Within PBEsol (partly with r2SCAN force constants) + T-matrix and Boltzmann transport, zinc at an interstitial site in cubic boron nitride (F-43m) (neutral charge state) (remark: the same calculation in r2SCAN missed its lab check; from a small supercell, whose images affect the defect strongly) is found to have a κph (T = 300 K, n_def = 1 × 10¹⁷ cm⁻³) of 860 W/(m·K), a kL (300 K, defect conc. 1e18 cm⁻³) of 801 W/(m·K), a lattice thermal conductivity (LTC) with 1 × 10^19 defects/cm^3 at T = 300 K of 568 W/(m·K) and a 300 K lattice thermal conductivity at a defect density of 1E20 cm-3 of 218 W/(m·K).
Within HSE06 (partly with r2SCAN force constants) + T-matrix and Boltzmann transport, Ba on Si's site in diamond cubic Si (Fd-3m) (charge +1, 1 unpaired electron, Ba relaxed off the site, no free-carrier scattering, 1e20 defects/cm³) (remark: the same calculation in r2SCAN missed its lab check on dopants that give free carriers; leaves out scattering by the defect's spin or reorientation; from a small supercell, whose images affect the defect strongly; rough, as an atom is too loosely held to be harmonic) is found to have a κL (300 K, boundary MFP 20 nm) of 11.2 W/(m·K), a κL (300 K, boundary MFP 100 nm) of 18.2 W/(m·K) and a κL (300 K, boundary MFP 1000 nm) of 23.7 W/(m·K).
Within PBEsol (partly with r2SCAN force constants) + T-matrix and Boltzmann transport, a gadolinium dopant on a zinc site in rhombohedral indium gallium zinc oxide (R3m) (ordered cell, q = +1, no phonon-electron scattering, n_def = 1e20 cm⁻³, isotropic average) (remark: the same calculation in r2SCAN missed its lab check on dopants that give free carriers; the defect's scattering is probably a little low; the real, disordered material conducts heat much less well) is found to have a phonon thermal conductivity at 300 K with defect-induced force-constant changes but no mass difference of 18.5 W/(m·K).
Within PBEsol (partly with r2SCAN force constants) + T-matrix and Boltzmann transport, phosphorus at an interstitial site in α-germanium ([defect] = 1×10²⁰ cm⁻³, q = -1, ignoring scattering from mobile carriers) (remark: the same calculation in r2SCAN missed its lab check on dopants that give free carriers; rough, as its electronic state depends on the k-points; the host's gap nearly or wholly closes in this functional; rough, as an atom is too loosely held to be harmonic; sensitive to a small gap between the defect's levels) is found to have a lattice thermal conductivity at 300 K with defect scattering from force-constant changes only (defect mass neglected) of 22.1 W/(m·K).
Interstitial Co in cubic BAs (F-43m) (charge +1, 2 unpaired electrons, no free-carrier scattering, 1e20 defects/cm³) was studied in HSE06 (partly with r2SCAN force constants) + T-matrix and Boltzmann transport (remark: the same calculation in r2SCAN missed its lab check on dopants that give free carriers; leaves out scattering by the defect's spin or reorientation; from a small supercell, whose images affect the defect strongly), where its lattice thermal conductivity at 300 K with defect scattering from force-constant changes only (defect mass neglected) equals 207 W/(m·K).
Platinum at an interstitial site in zinc blende indium(III) phosphide (N_defect = 1E+20 cm-3, zero defect charge) was studied in HSE06 (partly with r2SCAN force constants) + T-matrix and Boltzmann transport (remark: the same calculation in r2SCAN missed its lab check; from a small supercell, whose images affect the defect strongly; rough, as an atom is too loosely held to be harmonic), where its lattice thermal conductivity at 300 K with defect scattering from force-constant changes only (defect mass neglected) equals 16.3 W/(m·K).
C on O's site in α-Ga2O3 (R-3c) (charge -1, 1 unpaired electron, no free-carrier scattering, averaged over directions) was studied in PBEsol (partly with r2SCAN force constants) + T-matrix and Boltzmann transport (remark: the same calculation in r2SCAN missed its lab check on dopants that give free carriers; the defect's scattering is probably a little low; leaves out scattering by the defect's spin or reorientation; the change in the bonds probably reaches beyond the atoms calculated), where its κph (T = 300 K, n_def = 1 × 10¹⁷ cm⁻³) equals 15.3 W/(m·K), its kL (300 K, defect conc. 1e18 cm⁻³) equals 15.2 W/(m·K), its lattice thermal conductivity (LTC) with 1 × 10^19 defects/cm^3 at T = 300 K equals 15.2 W/(m·K), its 300 K lattice thermal conductivity at a defect density of 1E20 cm-3 equals 14.4 W/(m·K) and its lattice thermal conductivity at 300 K for a defect concentration of 1 × 10²¹ cm⁻³ equals 10.8 W/(m·K).
Within PBEsol (partly with r2SCAN force constants) + T-matrix and Boltzmann transport, interstitial Li in rutile SnO2 (P42/mnm) (charge +1, no free-carrier scattering, 1e20 defects/cm³, averaged over directions) (remark: the same calculation in r2SCAN missed its lab check on dopants that give free carriers; the defect's scattering is probably a little low) is found to have a lattice thermal conductivity at 300 K with defect scattering from force-constant changes only (defect mass neglected) of 32.9 W/(m·K).